{"formula": "cleavage of the Ge–Ge bond in Ge(GeH3)(OH)2-GeH3 (Ge cluster model) by HF in aqueous solution", "case": "associative attack at 1 molar etchant, with 6 more water molecules included explicitly", "xc": "ωB97M-V/SMD//B3LYP-D4", "remark": "this method missed its lab check; the change with temperature is unreliable; ωB97M-V's barriers for Ge and SiGe are far above those from measured etch rates", "maximum Gibbs energy rise from the reactants or any minimum to a later transition state at 80 °C [kJ mol⁻¹]": 137.0, "log10(k_Eyring/s⁻¹) per bond at 80 °C with 1 mol/L etchant": -7.4}